Simulation summary

* cubic AlP, +3.6% uniaxial strain along [111], other dimensions held: PET-OMat-S+D3(BJ) (machine-learned potential) energy relative to the unstrained cell 13.26 meV/atom, uniaxial stress, positive in tension 5.794 GPa
* HfK₂TeO₆ in Fm3̄m, +2.4% uniaxial strain along [001], other dimensions held: SevenNet-l3i5 (machine-learned potential) energy relative to the unstrained cell 7.170 meV/atom, uniaxial stress, positive in tension 6.881 GPa
* 2H-SiC in P6₃mc, +1.5% shear strain between [1-100] and [11-20]: TM energy relative to the unstrained cell 1.421 meV/atom, shear stress 2.966 GPa
* HgPtCl6 in C2/m, +3% uniaxial strain along [001]: rVV10 energy relative to the unstrained cell 1.673 meV/atom, uniaxial stress, positive in tension 0.701 GPa
* ordered Si₀.₅Ge₀.₃₇₅Sn₀.₁₂₅ in Cm, -3% biaxial strain in the (001) plane, other dimensions held: DFT-HSE06 energy relative to the unstrained cell 22.50 meV/atom, mean in-plane stress, positive in tension -5.427 GPa
* Al₂MgO₄ in Cmcm, +1% uniaxial strain along [001]: DFT-r2SCAN energy relative to the unstrained cell 0.973 meV/atom, uniaxial stress, positive in tension 3.628 GPa
* AlAg₂BS₄ in I4̄, +1.5% biaxial strain in the (001) plane, other dimensions held: DFT-r2SCAN energy relative to the unstrained cell 4.654 meV/atom, mean in-plane stress, positive in tension 2.550 GPa
* α-GaAgO₂ in R3̄m, +4.5% shear strain between [11-20] and [0001]: PBEsol+D3(BJ) energy relative to the unstrained cell 0.986 meV/atom, shear stress 0.602 GPa
* CuLaS₂ in P3m1, +0.75% shear strain between [0001] and [1-100]: r²SCAN+SOC energy relative to the unstrained cell 0.086 meV/atom, shear stress 0.163 GPa
* alpha-PtO₂ in P6₃mc, +2% biaxial strain in the (0001) plane, other dimensions held: r²SCAN+D3(BJ) energy relative to the unstrained cell 13.35 meV/atom, mean in-plane stress, positive in tension 9.246 GPa
* BC8 Si, +3% uniaxial strain along [001]: TPSS energy relative to the unstrained cell 8.456 meV/atom, uniaxial stress, positive in tension 4.958 GPa
* KIF₂ in P6₃/mmc, +3% biaxial strain in the (10-10) plane, other dimensions held: DFT-r2SCAN energy relative to the unstrained cell 5.551 meV/atom, mean in-plane stress, positive in tension 1.065 GPa
* RhNbGe in F4̄3m, +1% uniaxial strain along [110]: DFT-r2SCAN energy relative to the unstrained cell 1.111 meV/atom, uniaxial stress, positive in tension 2.148 GPa
* ordered MgS₀.₈Te₀.₂ in I4̄m2, -2% biaxial strain in the (001) plane: MACE-MPA-0 (machine-learned potential) energy relative to the unstrained cell 2.894 meV/atom, mean in-plane stress, positive in tension -0.946 GPa
* B1 BaTe, -0.75% biaxial strain in the (001) plane: PET-MAD-S 1.6+D3(BJ) (machine-learned potential) energy relative to the unstrained cell 1.195 meV/atom, mean in-plane stress, positive in tension -0.638 GPa
* Al₃PAsSb in C222, -3% uniaxial strain along [010], other dimensions held: PET-OMat-S (machine-learned potential) energy relative to the unstrained cell 6.798 meV/atom, uniaxial stress, positive in tension -2.939 GPa
* chalcopyrite AlAgS₂ in I4̄2d, +2.4% biaxial strain in the (001) plane: DFT-r2SCAN energy relative to the unstrained cell 4.463 meV/atom, mean in-plane stress, positive in tension 1.403 GPa
* ZrTlLiF₆ in P312, +3% biaxial strain in the (0001) plane, other dimensions held: BEEF-vdW energy relative to the unstrained cell 4.664 meV/atom, mean in-plane stress, positive in tension 1.659 GPa
* ordered Mg₀.₅Zn₀.₅S in P4̄m2, +1% biaxial strain in the (001) plane: DFT-PBEsol energy relative to the unstrained cell 0.716 meV/atom, mean in-plane stress, positive in tension 0.678 GPa
* Al₂SrTe₄ in I422, -2.25% biaxial strain in the (001) plane: MACE-MPA-0 (machine-learned potential) energy relative to the unstrained cell 4.882 meV/atom, mean in-plane stress, positive in tension -1.061 GPa
* pyrite-type SnO2 in Pa-3, -0.5% uniaxial strain along [111]: DFT-r2SCAN energy relative to the unstrained cell 0.270 meV/atom, uniaxial stress, positive in tension -1.564 GPa
* cubic Na₃Sb in Fm3̄m, -1% uniaxial strain along [001]: MACE-MPA-0 (machine-learned potential) energy relative to the unstrained cell 0.040 meV/atom, uniaxial stress, positive in tension -0.049 GPa
* GaScYN₃ in P3m1, +1% uniaxial strain along [1-100]: PET-OMat-S (machine-learned potential) energy relative to the unstrained cell 0.117 meV/atom, uniaxial stress, positive in tension -0.775 GPa
* BiNbO4 in Cmc21, +1% biaxial strain in the (001) plane: DFT-PBEsol energy relative to the unstrained cell 2.010 meV/atom, mean in-plane stress, positive in tension 2.330 GPa